Computed values

zincblende Zn0.67Mg0.33O with 2.08% Ge and 2.08% charge-compensating vacancies on the cation sublattice, cell and ions relaxed to zero stress, single Zn30Mg16GeO48 SQS cell; DFT-LDA (remark: not checked against measurements); lattice constant a: 4.500 Å
PF3* → PF2* + F* on Ir(111); optB88-vdW//rev-vdW-DF2 (remark: the same calculation in rev-vdW-DF2 missed its lab check); forward activation barrier from the adsorbed reactant: 1.38 eV; apparent activation energy relative to the gas-phase reactant: -0.57 eV
the gas-phase reaction SiHMe(OEt)2 → SiH2Me(OEt) + MeCHO; transition-state theory on CCSD(T)//PBE0-D3(BJ) (remark: not checked against measurements); log10 k∞ (s⁻¹) at 200 °C: -19.0; log10 k∞ (s⁻¹) at 300 °C: -13.4; log10 k∞ (s⁻¹) at 400 °C: -9.4
rhombohedral AlLaO3, copper substitutional on aluminum, ground-state configuration in each charge state; DD-r2SCAN (remark: rough, as the host's stress is far from linear; the supercell may bias an open shell's anisotropy; not checked against measurements); lowest eigenvalue of the elastic dipole tensor in charge state 0 (positive for lattice expansion): 3.3 eV; median of the three elastic dipole tensor eigenvalues for the defect with charge 0 (positive when the crystal tends to expand): 4.5 eV; largest principal value of the elastic dipole tensor in charge state 0 (positive for lattice expansion): 4.5 eV
EI fragmentation LaO + e⁻ → O⁺ + La + 2e⁻ in the gas phase; r2SCAN-D4//ωB97X-D3(BJ) (remark: not checked against measurements; includes a large, rough spin-orbit shift; an atom's spin-orbit lowering may be too small); thermodynamic threshold energy at 0 K: 21.46 eV
oxygen vacancy complexed with chlorine in the vicinity of the interface of amorphous Al2O3 with bixbyite-type In2O3(001), in bixbyite In2O3, 2.4 Å from interface 1; HSE06 hybrid DFT (remark: one site in one model; not checked against measurements); energy released on binding a free Cl atom, with the defect in charge state +1 both before and after: 2.80 eV; energy needed to detach the bound Cl as a free atom when E_F lies at the bixbyite In2O3 valence band maximum (VBM): -0.06 eV; E_b vs. free Cl atom (E_F = E_v + E_g/2 in bixbyite In2O3, > 0 if bound): 1.24 eV; E_bind(Cl) (isolated-atom reference, exothermic positive, E_F = E_CBM of bixbyite In2O3): 2.54 eV
Cu, ruthenium on a lattice site; r2SCAN meta-GGA (remark: the same calculation in PBEsol missed its lab check); principal value of the isotropic elastic dipole tensor, P (positive = expansive): 3.1 eV
Ta((CH3)3CNH2)N adsorbed on N-terminated ε-TaN(10-11); r2SCAN+rVV10//rev-vdW-DF2 (remark: the same calculation in rev-vdW-DF2 missed its lab check); energy of formation from Ta(s), CH4(g), NH3(g) and H2(g): 0.57 eV
cubic In2O3, rhenium substitutional on indium, ground-state configuration in each charge state; r2SCAN meta-GGA (remark: not checked against measurements); Ω_rel for q = +1 with E_F at the valence-band maximum: -3.7 Å3; relaxation volume for q = +1, E_F at the CBM: 1.7 Å3
gaseous MoOCl(OtBu), name: (tert-butoxo)chlorooxomolybdenum; ωB97M-V//ωB97X-D3(BJ); Mo 4d weight in the excess-electron MO of the relaxed anion: 71 %; Mo 5s weight in the excess-electron MO of the relaxed anion: 24 %; root-mean-square (RMS) radius of the orbital occupied by the extra electron in the geometry-optimized anion: 1.6 Å
amorphous InGaZnO_x (In/Ga/Zn molar ratio 1/3/6), O atom (neighbours Ga at 1.87 Å (which has 4 O), Zn at 1.96 Å (4 O), In at 2.17 Å (6 O), Zn at 2.24 Å (5 O)), undefected host, quenched structure no. 3, broadening width 1 eV, energies corrected to reproduce the experimental peak in ZnO; LAK with a full core hole on r2SCAN geometries (remark: such values missed their lab check; a learned potential made the glass); oxygen K-edge photoabsorption onset (defined by σ reaching 0.25 Mb): 532.06 eV; spectral centroid E_c of the oxygen K-edge absorption in the range 528 to 548 eV: 538.65 eV; E_peak (O K-edge XAS, peak 1 of 2): 534.2 eV; position of the 2nd of 2 oxygen K-edge absorption peaks: 538.9 eV
N at the Σ5 (210)[001] symmetric tilt grain boundary in bcc Mo, interstitial impurity, 1.13 impurity atoms per nm²; PBEsol + Landauer transport (remark: the same calculation in r2SCAN missed its lab check on pure metals' clean boundaries; may not be converged); excess specific resistance relative to the clean boundary: 0.029 fΩ m²; specific resistance: 0.937 fΩ m²; average electron reflection coefficient: 54.0 %; Landauer conductance per unit cross-sectional area: 0.5763 ×10¹⁵ S/m²
surface reaction Si(CH3)3(OC(CF3)(CHC(CF3)(O)))(ads) → Si(CH3)2(OC(CF3)(CHC(CF3)(O)))(ads) + CH3(ads) on Ru(0001); rev-vdW-DF2 (remark: not checked against measurements); reaction energy E_rxn, non-interacting separate adsorbates: -0.63 eV
an O vacancy in amorphous InGaZnO4 of low density (4.75 g/cm³), 168-atom sample no. 1, Fermi level at the conduction band minimum, against ½O2; r2SCAN meta-GGA (remark: a learned potential made the glass; not checked against measurements); E_form (q = +2, most stable site): 2.58 eV; E_form (q = 0, most stable site): 2.53 eV
orthorhombic Ba3Li4Sb4 in Immm, relaxed using the r2SCAN functional, a the shortest axis and c the longest; r2SCAN + spin-orbit coupling + Boltzmann transport with a constant mean free path (remark: the same calculation in r2SCAN missed its lab check; without dispersion, so weakly bound layers or chains may lie too far apart; its Fermi surface is small, so slight doping could change this greatly; it has a gap, or nearly one, in some functional, so may be no metal; so anisotropic that a polycrystal's value can lie far from the mean); apparent charge-carrier density from the modulus of the mean Hall constant at 295 K: 0.0155 ×10²² cm⁻³; ratio of Hall mobility to mean free path (in nm) at 295 K: 12.9 cm2/V·s
OH-terminated amorphous Al2O3 (7.2 OH nm⁻²), MoOF4 adsorbed on a full inhibitor layer of acetic acid (bound by AcOH + OH* → C2H3O2* + H2O; 5.4 per nm²), less one molecule per cell,, cell footprint 1.11 nm²; transition-state theory on rev-vdW-DF2//r2SCAN+rVV10 (remark: not checked against measurements; a better pose may have been missed; one patch of a glass that a learned potential made; the reference layer relaxed to a lower form; the slab has a lower form; with estimated vibrations); Arrhenius E_a for molecular desorption at 400 °C: 0.82 eV; log10 of the molecular desorption rate constant in s⁻¹ at 250 °C: 10.0; log10 of the molecular desorption rate constant in s⁻¹ at 400 °C: 11.8; log10 of the molecular desorption rate constant in s⁻¹ at 550 °C: 12.9
Al(CH3CH(CH2)CH3)2Br/Al3Ti(110) (Al-terminated); detailed balance with unit sticking on r2SCAN+rVV10//rev-vdW-DF2 (remark: the same calculation in rev-vdW-DF2 missed its lab check on binding energies; some starts fell apart, so it may be short-lived); log10 k_des(200 °C) in s⁻¹: 3.3; log10 k_des(300 °C) in s⁻¹: 6.0; log10 k_des(400 °C) in s⁻¹: 7.9
free-standing (100) film of 2 cation layers cut from body-centred tetragonal (P42/mnm) ZnO, Miller indices referred to a 5.5 × 5.5 × 3.3 Å cell, clean surface; LDA on r2SCAN+rVV10 geometries (remark: not checked against measurements); surface energy per unit area (mean of both faces): 0.70 J m⁻²; energy relative to bulk wurtzite (P63mc): 461.7 meV per cation; energy of the crystal that it was cut from relative to the bulk wurtzite (P63mc) phase: 73.0 meV per cation; absolute vacuum-level difference between the two surfaces: 0.00 eV
2H-WSe2 in P63/mmc, interstitial Ru; DD-RSH-CAM (remark: a lower state may be missing; this method missed its lab check on levels); PL FWHM (300 K, electron capture, initial charge +1): 0.19 eV
Ti(CH3)Cl2···HCl product complex formed by gas-phase abstraction from Ti(CH3)Cl3 by atomic hydrogen, multiplicity = 2; ωB97X-D3(BJ); molar entropy at 298 K and 1 bar referenced to the isolated reactants: -66.0 J/(mol K); sum of Hirshfeld charges on the atoms of the first reactant: -0.14 e; fragment spin population of reactant 1: 0.99
surface step CH3C(ads) → CH3(ads) + C(ads) on C54-phase TiSi2(111) with Si termination; harmonic transition-state theory on optB88-vdW//rev-vdW-DF2 (remark: the same calculation in rev-vdW-DF2 missed its lab check on barriers); log10 of the rate constant of the forward reaction in s⁻¹ at 200 °C: 0.4; log10 of the rate constant of the forward reaction in s⁻¹ at 300 °C: 2.6; log10 of the rate constant of the forward reaction in s⁻¹ at 400 °C: 4.2
substrate-free HfO2 film with a thickness of 6 cation layers, cut parallel to the (001) plane of the polar Pca21 crystal, polar c direction, ε_∥ = -3% (biaxial), each 25 Å² cell carrying 1 extra OH⁻ on its positive surface and 1 extra H⁺ on its negative surface; r2SCAN+rVV10 (remark: the same calculation in HSE06 missed its lab check; sensitive to the arrangement of H; the k-mesh can miss a band edge); IP (bulk VBM, P⁺ surface): 6.74 eV; bulk-referenced IP on the negative side of the polarization: 7.32 eV
Rh4 cluster adsorbed on clean TiC(100), minimum-energy configuration found, non-reacted with the surface; r2SCAN+rVV10 (remark: this method missed its lab check; rests on an intact structure that is metastable against reacting with the surface); energy gain per atom on clustering of isolated adatoms (positive if clustering is favourable): 0.58 eV; energy to remove one atom from the cluster as an isolated adatom: 0.88 eV; ΔE per atom relative to bulk metal: 1.05 eV; average binding energy per atom of the supported cluster, free-atom reference (positive = bound): 4.74 eV; fragmentation energy into adsorbed clusters of 2 and 2 atoms: 0.79 eV
slab of Si(110) whose top-layer atoms are each capped with one H, etch step (*Si)(*SiH)2SiH + F2(g) → (*SiH)2SiHF + *SiF (F2 breaking the Si-Si back bond), computational cell spanning 1.25 nm² in the surface plane; HSE06-D3(BJ)//r2SCAN+rVV10 (remark: its k-points omit Γ, so the gap may be too wide); calculated energy gap E_g of the thin slab with its surface states prior to the reaction: 2.51 eV; energy of the highest occupied state of the initial slab, referenced to vacuum: -5.54 eV; vacuum-aligned LUMO level of the starting slab: -3.03 eV; calculated thin-slab band gap including surface states after the reaction step and removal of any gaseous product: 2.52 eV; vacuum-aligned highest occupied level of the product slab, free of gaseous products: -5.80 eV; position of the slab's lowest empty electronic level after the step and loss of any gaseous product (vacuum level set to zero): -3.28 eV
single oxygen vacancy flanked by 2 N that substitute for 2 O, near the interface of amorphous Al2O3 on amorphous InGaZnO4, 1.5 angstroms inside the InGaZnO4 (amorphous) from interface 1; HISS (remark: one site in one model; a nearby site is lower; a lower state of another sort isn't counted; a lower structure may be missing; not checked against measurements); passivation reaction energy (exothermic negative), chemical potentials from N2 and O2 molecules, Fermi level at midgap of amorphous InGaZnO4: 7.73 eV
insertion reaction TiCl4 + SiCl2 → Ti(SiCl3)Cl3 in the gas phase; ωB97X-D3(BJ); Hirshfeld atomic charge q(Ti) in the product: 0.35 e; Hirshfeld atomic charge q(Si) in the product: 0.21 e
Si-O bond breaking by HF(aq) plus H3O⁺(aq) in SiO2 modeled as a Si(OSiH3)2(OH)-OH cluster, extra explicit H2O: 3, etchant: 1 mol/L, preassociated, mechanism: associative; ωB97M-V/SMD//B3LYP-D4 (remark: this method missed its lab check; the change with temperature is unreliable); overall free-energy barrier ΔG‡ (80 °C, largest climb from the reactants or any earlier minimum): 78.5 kJ mol⁻¹; log10 of the Eyring rate constant per bond (s⁻¹) at 80 °C and 1 M preassociated etchant: 1.3
GaN, oxygen substitutional on nitrogen, +1 charge state, 1 × 10²⁰ defects per cm³, excluding scattering by free carriers, isotropic average; HSE06 (partly with r2SCAN force constants) + T-matrix and Boltzmann transport (remark: the same calculation in r2SCAN missed its lab check on dopants that give free carriers); lattice thermal conductivity κ_L at 300 K in the mass-only approximation for defect scattering: 238 W m-1 K-1
hexagonal Cu3Sn in P6_3/mmc; RPBE (remark: not checked against measurements); electron-phonon mass enhancement parameter λ: 0.327; transport electron-phonon coupling constant λ_tr along a: 0.363; transport electron-phonon coupling strength λ_tr for current along c: 0.322; Allen-Dynes logarithmic average phonon frequency: 10.1 meV
aqueous-phase [Cd(OH)(H2O)5]+, singlet state, octahedral geometry; ωB97M-V/SMD//B3LYP-D4 with no outer waters; Cd–hydroxido Wiberg BO: 0.25; smallest Cd–O(water) Wiberg bond index (WBI): 0.08; maximum cadmium–water bond order (Wiberg): 0.10
atomic chlorine on Co(0001) precovered with a monolayer of H at fcc hollow sites, surface coverage 1.19 /nm²; r2SCAN+rVV10 (remark: not checked against measurements); binding energy to the surface (negative if bound): -2.56 eV; adsorption energy referenced to half a gas-phase Cl2 molecule: -1.25 eV
the gas-phase ion-pair formation e⁻ + SbH2(NMe2) → SbH(NMe2)⁺ + H⁻ + e⁻; ωB97M-V//ωB97X-D3(BJ) (remark: not checked against measurements); thermodynamic threshold energy at 0 K: 8.68 eV